Compound  Symmetry  Case  Method  Computed bandgap [eV]  observed
Mg3Hf2TiIr3Ga3  Imm2  +3.6% biaxial strain in the (001) plane  HISS  1.53  -
Ni2CuAl3  Cmmm, #65  at 10 GPa  HISS  0.00  -
InGa2PSb2  Cm  -  HSE06 hybrid DFT  0.00  -
Ni3Si  Pm-3m, #221  uniaxial [110] strain of +1%  HSE03  0.00  unstrained Ni3Si (Pm-3m): band gap = 0 eV (metallic, no gap)
WPdNi2Ge2  P4mm, #99  -  r2SCAN meta-GGA  0.00  -
Pt5Ag  Cmmm  on the lattice of Pt5Cu  HSE06 hybrid DFT  0.00  -
K2Sb2STe2Se  P1, #1  -  DD-RSH-CAM  1.89  -
RbClF2  C2/m, #12  in the CsClF2 lattice  HSE06 hybrid DFT  5.51  -
Cu2CdSnS2Se2  Fmm2, #42  -  HISS  1.48  -
HgAuBi2As2  Pm  -  HSE06 hybrid DFT  0.00  -
TlO3Cl  R3m, #160  -  HSE06 hybrid DFT  5.67  -
InAlPAs  P2221, #17  -  HSEsol  1.82  -
Ta3In3Al2  P-62m, #189  -  HSE06 hybrid DFT  0.00  -
KN3  P4/mmm, #123  -  DD-RSH-CAM  7.30  -
CaMg2S3  C2/m, #12  -  DSH  4.56  -
Zn4SeS3F4  P1, #1  -  GGA-PBEsol  1.87  -
LiIrSe2  P-3m1, #164  -  r2SCAN meta-GGA  1.05  -
MgRhCu2  I-4m2  -  rSCAN  0.00  -
TaPO5  P4/nmm, #129  at 10 GPa  HSE06 hybrid DFT  5.38  -
AlBAs2  P-4m2, #115  -  r2SCAN meta-GGA  0.95  -
SnFBr  C2/m  at 6 GPa  DD-PBE0  2.88  -
Li2ZrSe3  C2/m, #12  -  HSE06 hybrid DFT  1.76  -
V2TaNbC4  Pmmm  -  BEEF-vdW  0.00  -
Ni3Ga2Zn  P-3m1, #164  -  SCAN  0.00  -